crystal & symmetry & functional & result \\
\hline
tetragonal KLi$_2$VO$_4$ & I-42m & r²SCAN & mean Bader basin volume (K) 16.8 Å³; mean Bader basin volume (Li) 3.5 Å³; mean Bader basin volume (V) 7.4 Å³; mean Bader basin volume (O) 17.1 Å³ \\
tetragonal NiCoSe$_2$ & P-4m2 & r2SCAN+rVV10 & mean Bader basin volume (Ni) 12.2 Å³; mean Bader basin volume (Co) 11.6 Å³; mean Bader basin volume (Se) 24.8 Å³ \\
monoclinic Li$_3$Sc$_2$(PO$_4$)$_3$ & P2$_1$/c & r²SCAN & mean Bader basin volume (Li) 3.4 Å³; mean Bader basin volume (Sc) 8.4 Å³; mean Bader basin volume (P) 2.8 Å³; mean Bader basin volume (O) 16.7 Å³ \\
brannerite-type manganese(II) metavanadate & - & r2SCAN+U & mean Bader basin volume (Mn) 9.8 Å³; mean Bader basin volume (V) 6.6 Å³; mean Bader basin volume (O) 13.1 Å³ \\
tetragonal SrPd$_4$Sn$_6$ & I-42m & r²SCAN & mean Bader basin volume (Sr) 19.7 Å³; mean Bader basin volume (Pd) 20.4 Å³; mean Bader basin volume (Sn) 25.1 Å³ \\
tetragonal Rb$_2$CuFe(CN)$_6$ & I4/mmm & r²SCAN & mean Bader basin volume (Rb) 32.0 Å³; mean Bader basin volume (Cu) 9.0 Å³; mean Bader basin volume (Fe) 7.8 Å³; mean Bader basin volume (C) 10.6 Å³; mean Bader basin volume (N) 21.0 Å³ \\
orthorhombic La$_3$Co & Pnma & r²SCAN & mean Bader basin volume (La) 31.4 Å³; mean Bader basin volume (Co) 25.5 Å³ \\
orthorhombic CoVSe$_4$ & Pmn2$_1$ & r2SCAN+rVV10 & mean Bader basin volume (Co) 10.0 Å³; mean Bader basin volume (V) 9.3 Å³; mean Bader basin volume (Se) 24.2 Å³ \\
tetragonal Cr$_2$Pd$_9$Te & P4/mmm & r²SCAN & mean Bader basin volume (Cr) 10.8 Å³; mean Bader basin volume (Pd) 16.0 Å³; mean Bader basin volume (Te) 18.7 Å³ \\
orthorhombic LiGa$_2$SnBr$_5$ & Cmc2$_1$ & r2SCAN+rVV10 & mean Bader basin volume (Li) 3.7 Å³; mean Bader basin volume (Ga) 24.3 Å³; mean Bader basin volume (Sn) 24.8 Å³; mean Bader basin volume (Br) 35.6 Å³ \\
orthorhombic Ca$_5$Mg$_2$Ga & Pbam & r²SCAN & mean Bader basin volume (Ca) 19.2 Å³; mean Bader basin volume (Mg) 53.7 Å³; mean Bader basin volume (Ga) 54.3 Å³ \\
monoclinic LiO$_2$ (lithium superoxide) & P2$_1$/c & r²SCAN & mean Bader basin volume (Li) 3.1 Å³; mean Bader basin volume (O) 14.1 Å³ \\
NiAs-type iron monoantimonide & P6$_3$/mmc & r²SCAN & mean Bader basin volume (Fe) 12.9 Å³; mean Bader basin volume (Sb) 24.0 Å³ \\
orthorhombic V$_{13}$Al$_3$ & Amm2 & r²SCAN & mean Bader basin volume (V) 13.8 Å³; mean Bader basin volume (Al) 15.1 Å³ \\
YAgIn2 & P4/mmm & r²SCAN & mean Bader basin volume (Y) 16.6 Å³; mean Bader basin volume (Ag) 24.1 Å³; mean Bader basin volume (In) 25.9 Å³ \\
orthorhombic CaNiIn & Pnma & r²SCAN & mean Bader basin volume (Ca) 14.6 Å³; mean Bader basin volume (Ni) 21.1 Å³; mean Bader basin volume (In) 27.9 Å³ \\
VFe2Rh5 & Pbam & r²SCAN & mean Bader basin volume (V) 8.8 Å³; mean Bader basin volume (Fe) 10.2 Å³; mean Bader basin volume (Rh) 15.9 Å³ \\
orthorhombic Ni$_{14}$CuSi & Amm2 & r²SCAN & mean Bader basin volume (Ni) 10.6 Å³; mean Bader basin volume (Cu) 10.2 Å³; mean Bader basin volume (Si) 11.1 Å³ \\
orthorhombic Y$_2$Pd$_2$In & Immm & r²SCAN & mean Bader basin volume (Y) 16.5 Å³; mean Bader basin volume (Pd) 25.4 Å³; mean Bader basin volume (In) 26.6 Å³ \\
monoclinic Y$_3$NiPd$_2$ & P2$_1$/m & r²SCAN & mean Bader basin volume (Y) 16.5 Å³; mean Bader basin volume (Ni) 24.0 Å³; mean Bader basin volume (Pd) 28.0 Å³ \\
orthorhombic LaZn$_2$ & Imma & r²SCAN & mean Bader basin volume (La) 24.3 Å³; mean Bader basin volume (Zn) 21.0 Å³ \\
Ti2Ni2Pd & P4/mbm & r²SCAN & mean Bader basin volume (Ti) 9.6 Å³; mean Bader basin volume (Ni) 14.7 Å³; mean Bader basin volume (Pd) 18.9 Å³ \\
monoclinic magnesium nickel plutonium oxide (MgNiPuO6) & C2/c & r2SCAN+U & mean Bader basin volume (Mg) 4.9 Å³; mean Bader basin volume (Ni) 7.5 Å³; mean Bader basin volume (Pu) 12.8 Å³; mean Bader basin volume (O) 12.7 Å³ \\
monoclinic Ba$_2$LaF$_7$ & Cm & r²SCAN & mean Bader basin volume (Ba) 23.4 Å³; mean Bader basin volume (La) 17.5 Å³; mean Bader basin volume (F) 14.3 Å³ \\